## non-crystalline In-Zn oxide of metal composition In:Zn = 2:1, O atom (bonded to 3 In and 1 Zn; 3.53 Å from the defect) at an O vacancy (charge 0; the missing O was bonded to 3 In and 1 Zn; nearest metals In at 1.6 Å, In at 2.1 Å, In at 2.4 Å, Zn at 2.7 Å and In at 3.7 Å)
HSE06 on r2SCAN geometries results
remark: such values missed their lab check; a learned potential made the glass; it may ionize in a larger cell
¹⁷O C_Q: -1.42 MHz

## reaction CH3C(O)OOH + Si(OH)2(CH3)(OSiH3) → CH3COOH + Si(OH)2(OCH3)(OSiH3) in aqueous solution, undissociated molecules at 1 mol/L in pure water, no explicit solvent
DLPNO-CCSD(T)/CBS//B3LYP-D4 plus ωB97M-V/SMD solvation results
remark: checked against only a few measurements
G(products) − G(reactants) at 25 °C: -337.2 kJ mol⁻¹

## isolated Ti adatom on a freestanding 2H-phase WSe2 monolayer biaxially stretched by 4%
hybrid DFT (HSE06) results
remark: a shallow level, mostly set by the cell's size; depends on the cell's size; the same atoms are lower as another defect; such values missed their lab check
(+1/0) CTL above the VBM: 1.03 eV
(+1/0) CTL below the CBM: 0.46 eV
(+1/0) charge transition level relative to the vacuum level: -4.56 eV

## indium(III) phosphide, point defect B_P, neutral, 2 unpaired electrons, 1e20 defects/cm³
HSE06 (partly with r2SCAN force constants) + T-matrix and Boltzmann transport results
remark: the same calculation in r2SCAN missed its lab check; leaves out scattering by the defect's spin or reorientation; rough, as its electronic state depends on the k-points
mean phonon-defect scattering rate at 0.5 THz (mass perturbation only): 0.0014 ns⁻¹
mean phonon-defect scattering rate at 1 THz (mass perturbation only): 0.026 ns⁻¹
mean phonon-defect scattering rate at 1.5 THz (mass perturbation only): 0.19 ns⁻¹
mean phonon-defect scattering rate at 2 THz (mass perturbation only): 1.0 ns⁻¹
mean phonon-defect scattering rate at 3 THz (mass perturbation only): 1.0 ns⁻¹

## RuAl(110) with 9.0 F per nm² on its terrace, etch step *RuF3 + *F → RuF4(g) (the Ru is an adatom, and takes F from the terrace), 1.00 nm² cell
RPBE//r2SCAN+rVV10 results
remark: not checked against measurements; its electronic state is in doubt; r2SCAN+rVV10's magnetism here may be an artefact; the initial surface has a lower form
ΔE_r to the lowest-energy adsorbed product found: 0.73 eV

## monoclinic hafnium dioxide, Ti_Hf-Al_Hf associate, charge 0, spin 1/2, about C1 symmetry, nucleus: O with 1 Al at 1.85 Å and 2 Hf at 2.03 to 2.13 Å, 2.68 Å from the atom with the most spin
hybrid DFT (HSE06) results
remark: a lower, rearranged state exists
p contribution to the site's PAW-sphere spin magnetisation: 0.026 electrons

## gaseous Sn(GeH2CH3)(CH3)3
ωB97X-D3(BJ) results
electric dipole moment: 0.76 D

## gas-phase dissociative ionization e⁻ + ZrCl(NMe2) → ZrCl + NMe2⁺ (rearranged) + 2 e⁻
B2GP-PLYP-D3(BJ)//ωB97X-D3(BJ) results
remark: not checked against measurements; a ground state's spin is unsure
thermochemical threshold at 0 K: 9.92 eV

## β-Si3N4(0001) with 6.0 Si-H and 6.0 NH per nm², etch step (*N)2(*NH)SiH + HF(g) + H2O(g) → (*N)2SiHF···*NH2 + H2O(g) (HF adding across the Si-N back bond (to *NH), with H2O as the proton's relay), 1.50 nm² cell
r2SCAN+rVV10 results
highest occupied energy level of the slab relative to vacuum after the reaction step and removal of any gaseous product: -5.47 eV
lowest unoccupied energy level of the slab relative to vacuum after the reaction step and removal of any gaseous product: -0.91 eV
outward surface dipole change per cell from before to after the step, with any gas-phase product removed: -0.26 e Å

## bare iridium (111) substrate, band of the C-H stretch of CH bonded to two C and Ru (5 modes per cell) at the reacting site after the step RuCp2 → Ru(C5H5)* + C5H5*, 1.0 nm² cell
r2SCAN+rVV10 results
remark: the product may have lower forms
avg. bond length (stretching bonds): 1.081 Å
Cartesian harmonic force constant k coupling the two atoms along their bond: 34.0 eV/Å²

## amorphous In-Zn oxide (In:Zn = 1:2), 16 O atoms (those within 4 Å of the defect) at an O vacancy with one H 2.5 Å away (charge -1; as H on metal; the missing O was bonded to 1 In and 3 Zn; the metals nearest to the vacant site are In at 1.6 Å, Zn at 1.8 Å, Zn at 1.8 Å, Zn at 2.1 Å and In at 3.4 Å)
DFT (r2SCAN) results
remark: not checked against measurements; a learned potential made the glass; it may ionize in a larger cell; metals trap two of the electrons, and in HSE06 such forms are almost never as stable as charge +1; without the cell's charged background, about 0.2 eV higher per unit of positive charge
mean initial-state ΔE_B(O 1s) relative to the same atoms with no defect: -0.10 eV

## theta-aluminium oxide (C2/m), H_i-N_O associate, in its lowest form at each charge
DD-r2SCAN results
remark: the pair may not be bound; not checked against measurements
lowest principal elastic dipole moment at charge +2 and E_F = E_v (positive sign: defect expands the lattice): -7.3 eV
intermediate principal value of the elastic dipole tensor (positive = expansive) for charge state +2, Fermi level at the VBM: 11.6 eV
P_1 in the +2 charge state for E_F = E_v (elastic dipole principal values ordered P_1 ≥ P_2 ≥ P_3, positive for dilatation of the crystal): 17.3 eV

## (Ca, Hf) co-doped layered hexagonal AlN with 8.33% Ca and 8.33% Hf on the cation sites, layers held flat, clamped to the wurtzite phase's (0001) plane at +1% biaxial strain, one quasi-random Al40Ca4Hf4N48 cell
HSE06 on r2SCAN+rVV10 geometries results
remark: not checked against measurements
valence-band maximum (VBM) position vs. that of the WZ film, with energies lined up at the anions: 0.84 eV
lowest unoccupied level with respect to that of the wurtzite film, using the anions for alignment: 0.04 eV

## breaking of the Si-Ge bond in a cluster model of SiGe, SiF3-Ge(GeH3)3, on reaction with HF in the aqueous phase, 3 further explicit waters, etchant at 1 mol/L, associative path
PBE0-D3(BJ)/SMD//B3LYP-D4 results
remark: this method missed its lab check
Gibbs free energy of association of the separated reactants into the reactant complex at 25 °C: 35.1 kJ mol⁻¹
ΔG(INT1, adduct) at 25 °C relative to separated reactants: 11.2 kJ mol⁻¹
ΔG of TS2 vs. separated reactants (Si–Ge cleavage, 25 °C): 75.8 kJ mol⁻¹
G(INT2) − G(separated reactants) at 25 °C (bond broken, new group on the center): 71.7 kJ mol⁻¹
third transition-state free energy at 25 °C for silicon–oxygen bond formation with hydrogen transfer, referenced to infinitely separated reactants: 72.3 kJ mol⁻¹
Gibbs energy ΔG of the post-reactive complex relative to the reactants at infinite separation (25 °C): -52.0 kJ mol⁻¹

## isolated Ni atom dissolved in a-SiOₓ of composition x = 1.75, mean over cells' lowest sites
r2SCAN+rVV10 on r2SCAN geometries results
remark: not checked against measurements; the glass is a bond-switching model; charge or spin leaves the guest in some cells; an electronic state is unsure; inside a band
(+3/+2) CTL above the VBM: -0.95 eV

## [Au(CH3N5)(OH)2(H2O)]+ in aqueous media, square planar, singlet, ligand bound by 1 ring N, protonated at ring N; ligand, in any protonation state: 5-aminotetrazolate
ωB97M-V/SMD//B3LYP-D4 with no outer waters results
highest occupied molecular orbital (HOMO) energy: -9.928 eV
E_LUMO (possibly a diffuse state): -1.060 eV
solvation free energy (continuum model): -308.2 kJ mol⁻¹
total dipole moment (COM origin): 8.72 D

## gallium(III) phosphide, V_P-Cd_Ga associate, charge 0, atom: Ga with 3 P at 2.36 to 2.37 Å and 1 Cd at 3.12 Å, 2.3 Å from the defect
HSE06 ΔSCF on r2SCAN geometries results
remark: such values missed their lab check, which had only other elements; one k-point can split like atoms by about 0.3 eV
ΔE_B(Ga 2p) relative to the perfect crystal: 0.12 eV

## amorphous Ga-Zn oxide (Ga:Zn = 2:1), Ga atom (bonded to 4 O; 3.51 Å from the defect) at an O vacancy with two H 3.4 and 5.8 Å away (charge +2; as one H on metal and a hydroxyl; the missing O was bonded to 2 Ga and 1 Zn; the metals nearest to the vacant site are Ga at 1.7 Å, Ga at 2.0 Å, Zn at 2.2 Å, Ga at 3.3 Å and Zn at 3.4 Å)
LAK on r2SCAN geometries results
remark: such values missed their lab check; a learned potential made the glass; includes a lasting rearrangement of the glass
⁷¹Ga C_Q: -22.0 MHz

## gaseous LaCl2(NiPr2), name: dichloro(diisopropylamido)lanthanum
binary-encounter-Bethe (BEB) theory on G0W0 levels//ωB97X-D3(BJ) results
remark: not checked against measurements
maximum of the total ionization cross section σ_ion(E) for electron collisions: 32.6 Å²
electron energy at the ionization cross section maximum: 70 eV

## second intermediate in the aqueous cleavage of the Si-O bond of Si(NH2)3-OSiH3 (a cluster model of silicon oxynitride) by H3PO4 with H3O⁺, 3 further explicit waters, etchant at 1 mol/L, its parts already together, associative path; at this point: adduct
ωB97M-V/SMD//B3LYP-D4 results
bond order (Wiberg) of the Si–O linkage to the departing fragment: 0.76
charge of the central Si in Knizia's intrinsic atomic orbital scheme: 1.84 e
IAO charge on the leaving O: -1.00 e

## reaction H2* + I* → HI* + H* on Al-terminated Al3Ta(110) precovered with 6.5 I per nm², 1.4 nm² cell
r2SCAN+rVV10//rev-vdW-DF2 results
remark: the same calculation in rev-vdW-DF2 missed its lab check on clean surfaces' barriers; the layer rearranges into a higher form than its reference, and a lower one may exist; an adsorbed state may be short-lived; the layer has a lower arrangement that the search missed; only an estimate, as no saddle converged
activation energy relative to the separately adsorbed reactants: 1.20 eV

## Ga DB backed by three N atoms near the Al0.25Ga0.75N(0001)/Al2O3 interface, 0.9 Å into the Al0.25Ga0.75N from interface 1, the Ga face, (0001), of Al0.25Ga0.75N against Al2O3, total charge 0, reaction: Ga-H + NH3 → Ga-NH2 + H2
r2SCAN + harmonic transition-state theory results
remark: one path at one site in one model; an end point may not be fully relaxed; only H's modes are counted; no tunnelling; not checked against measurements
forward H/D kinetic isotope effect at 125 °C: 4.4
forward H/D kinetic isotope effect at 400 °C: 2.5
deuterium kinetic isotope effect (k_H/k_D) for the backward reaction at 125 °C: 2.6
deuterium kinetic isotope effect (k_H/k_D) for the backward reaction at 400 °C: 2.2

## bare rutile GeO2(110), ordered monolayer of the amine C10H6F17N (R-NH2 → RNH2*, R = 1H,1H,2H,2H-perfluorodecyl), 3.74 molecules per nm², 2 per cell
optB88-vdW on rev-vdW-DF2 geometries results
remark: this kind of calculation missed its lab check; sensitive to the slab's thickness; such changes were mostly too negative
work function change upon coating (vacuum level shift, no band bending): -1.88 eV

## O-vacancy defect near the HfO2(100) (orthorhombic)/SiO2 (amorphous) interface, 0.7 Å into the orthorhombic HfO2 from interface 1, total charge +2, reaction: H in the O vacancy + H on a nearby anion → the vacancy + H2
r2SCAN + transition-state theory with a kT/h prefactor results
remark: one path at one site in one model; not checked against measurements
log10(k_forward [s⁻¹]), ZPE included, at 125 °C: 1.4
log10(k_forward [s⁻¹]), ZPE included, at 400 °C: 6.3
log10 of the ZPE-corrected reverse rate constant in s⁻¹ at 125 °C: 10.6
log10 of the ZPE-corrected reverse rate constant in s⁻¹ at 400 °C: 11.8

## [Ba(C2H4NO2)(H2O)8]+ in aqueous media, capped square antiprismatic, singlet, ligand bound by 1 carboxyl O; ligand, in any protonation state: glycinate
B3LYP-D4/C-PCM with no outer waters results
highest harmonic frequency: 3851 cm^-1

## 2×1-reconstructed 3C-SiC(001) surface, otherwise fully H-terminated, reaction H(g) + CH3* → CH2* + H2(g) (abstraction by a radical) at a surface Si atom, a neighbouring Si bears H, 1.52 nm² cell
rev-vdW-DF2//r2SCAN+rVV10 results
remark: r2SCAN+rVV10 missed its lab check on barriers; a lower path may exist; the surface has already gained unpaired spins
energy barrier measured from the adsorbed state: 0.79 eV

## nickel, diffusion of nickel-site magnesium via nickel vacancies, path: the lowest for long-range travel
RPBE results
remark: this method missed its lab check
migration volume (positive if pressure raises the barrier): 1.8 Å^3
minimum ∂E_m/∂ε_biax over orientations, (111) plane, tensile strain positive: -37 meV/%
rate of change of the diffusion barrier with equibiaxial tensile strain in the (111) plane, highest value over orientations: -21 meV/%
lowest (signed) strain coefficient of the migration energy among orientations, under uniaxial tension along [100]: -80 meV/%
highest change in migration barrier per unit tensile strain over all orientations, uniaxial stress along [100]: 47 meV/%

## gallium(III) arsenide, Te_As-As_Ga associate, charge 0, spin 1/2, about C3v symmetry, nucleus: As with 4 Ga at 2.45 to 2.46 Å, 6.15 Å from the atom with the most spin, mean of 6 alike
DD-PBE0 on HSE06 geometries results
N↑ − N↓ in the atom's Voronoi cell: 0.006 electrons

## amorphous SiO2 with 4.1 F per nm², etch step (*O)2SiF2 + ClF3(g) → (*O)SiF3 + *OClF2 (ClF3 breaking the Si-O back bond), at the Si that starts bonded to F at 1.56, F at 1.58, O at 1.60 and O at 1.61 Å, whose 1.61 Å bond breaks, 1.45 nm² cell
transition-state theory on RPBE//r2SCAN+rVV10 results
remark: r2SCAN+rVV10 missed its lab check on barriers; a lower path may exist; one patch of a glass that a learned potential made; one site of one small amorphous model; the surface is metastable, as it has a lower form
log10(r/s⁻¹) for barrier crossing per vacant site from the gas at 1 Torr and 25 °C: -19.3
log10(r/s⁻¹) for barrier crossing per vacant site from the gas at 1 Torr and 250 °C: -10.8
log10(r/s⁻¹) for barrier crossing per vacant site from the gas at 1 Torr and 600 °C: -6.0

## Si2CN4 (Aea2), Sc on C's site
DD-RSH-CAM results
remark: less sure for a partly filled d or f shell; this method missed its lab check
(+3/+1) CTL above the VBM: 2.48 eV
(+3/+1) CTL below the CBM: 4.98 eV
(+1/0) CTL above the VBM: 2.68 eV
(+1/0) CTL below the CBM: 4.78 eV
(0/−1) CTL above the VBM: 3.85 eV
(0/−1) CTL below the CBM: 3.61 eV

## the reaction SiH2I2* → SiH2I* + I* on Co/Si-terminated CoSi(100) precovered with 8.5 Cl per nm², 1.17 nm² cell
harmonic transition-state theory on optB88-vdW//rev-vdW-DF2 results
remark: the same calculation in rev-vdW-DF2 missed its lab check on clean surfaces' barriers; the surface itself rearranges; the layer rearranges into a higher form than its reference, and a lower one may exist; the saddle has no imaginary mode on a rigid slab; the barrier may be too low, as DFT didn't follow the whole path
common logarithm of the rate constant of the back reaction in s⁻¹ per site, at 300 °C and unit coverages: 4.0

## short-circuited W(110)/Pca2_1-Hf0.5Zr0.5O2(001)/W(110) heterostructure, 8 cation planes thick, ordered alloy, bcc W strained to fit the film, abrupt single-domain model, polarization counted from cubic fluorite, with W in place of all the outermost cations and 1 O added for each outermost cation at its top interface, at the bottom electrode
r2SCAN+rVV10 results
remark: this method missed its lab check; includes any change in the interface's bonding
effective charge-screening length l_eff: -0.042 Å